Computed values

Within DD-r2SCAN, a pair made of a N vacancy and Hf at the Al position in AlN (charge-state-specific ground-state geometry) (remark: not checked against measurements) is found to have a minimum principal component of the elastic dipole tensor, charge state -1, Fermi level at the valence band maximum (positive for expansion) of 2.4 eV, an elastic dipole P_mid (intermediate eigenvalue, positive for outward expansion of the crystal), charge -1, EF = VBM of 11.9 eV and a maximum principal elastic dipole, charge -1, EF − E_VBM = 0 (positive for expansion) of 16.4 eV. A pair made of Sr at the Hf position and F at the O position in baddeleyite-type HfO₂ (charge-state-specific ground-state geometry) was studied in DFT-HSE06 (remark: not checked against measurements), where its minimum principal component of the elastic dipole tensor, charge state -1, Fermi level at the valence band maximum (positive for expansion) equals 12.4 eV, its elastic dipole P_mid (intermediate eigenvalue, positive for outward expansion of the crystal), charge -1, EF = VBM equals 16.3 eV and its maximum principal elastic dipole, charge -1, EF − E_VBM = 0 (positive for expansion) equals 24.1 eV. A pair made of N at the O position and Ga at the Al position in θ-Al₂O₃ (charge-state-specific ground-state geometry) was studied in DFT-r2SCAN (remark: not checked against measurements), where its minimum principal component of the elastic dipole tensor, charge state -1, Fermi level at the valence band maximum (positive for expansion) equals 6.3 eV, its elastic dipole P_mid (intermediate eigenvalue, positive for outward expansion of the crystal), charge -1, EF = VBM equals 7.5 eV and its maximum principal elastic dipole, charge -1, EF − E_VBM = 0 (positive for expansion) equals 8.5 eV. Within DD-r2SCAN, a pair made of a Sn substitutional and an Au substitutional in Si (charge-state-specific ground-state geometry) (remark: the spin is unsure) is found to have a minimum principal component of the elastic dipole tensor, charge state +1, Fermi level at the valence band maximum (positive for expansion) of 2.3 eV, an elastic dipole P_mid (intermediate eigenvalue, positive for outward expansion of the crystal), charge +1, EF = VBM of 3.8 eV and a maximum principal elastic dipole, charge +1, EF − E_VBM = 0 (positive for expansion) of 19.0 eV. Within DFT-r2SCAN, Al on Si's site next to F on C's site in 4H-SiC [P63mc] (in its lowest form at each charge) (remark: not checked against measurements) is found to have a minimum principal component of the elastic dipole tensor, charge state +2, Fermi level at the valence band maximum (positive for expansion) of 4.6 eV, an elastic dipole P_mid (intermediate eigenvalue, positive for outward expansion of the crystal), charge +2, EF = VBM of 9.7 eV and a maximum principal elastic dipole, charge +2, EF − E_VBM = 0 (positive for expansion) of 14.1 eV. A pair made of the Ga self-interstitial and N at the O position in monoclinic Ga₂O₃ (charge-state-specific ground-state geometry) was studied in DFT-r2SCAN (remark: not checked against measurements), where its lowest principal value of the force dipole tensor at defect charge q = 0 (positive when it dilates the crystal) equals 21.6 eV, its middle principal value of the elastic dipole tensor Pij at q = 0 (positive = expands the crystal) equals 23.3 eV and its largest principal value of the elastic dipole tensor in charge state 0 (positive for lattice expansion) equals 29.8 eV. A pair made of a Li interstitial and Ca at the Ga position in GaN (charge-state-specific ground-state geometry) was studied in DFT-HSE06 (remark: not checked against measurements), where its minimum principal component of the elastic dipole tensor, charge state +1, Fermi level at the valence band maximum (positive for expansion) equals 13.0 eV, its elastic dipole P_mid (intermediate eigenvalue, positive for outward expansion of the crystal), charge +1, EF = VBM equals 19.3 eV and its maximum principal elastic dipole, charge +1, EF − E_VBM = 0 (positive for expansion) equals 22.5 eV. Within DD-r2SCAN, a pair made of N at the O position and Mg at the Si position in low quartz (O₂Si) (charge-state-specific ground-state geometry) (remark: the supercell may bias an open shell's anisotropy; depends on the cell's size; not checked against measurements) is found to have a minimum principal component of the elastic dipole tensor, charge state +1, Fermi level at the valence band maximum (positive for expansion) of -21.6 eV, an elastic dipole P_mid (intermediate eigenvalue, positive for outward expansion of the crystal), charge +1, EF = VBM of 5.5 eV and a maximum principal elastic dipole, charge +1, EF − E_VBM = 0 (positive for expansion) of 5.7 eV.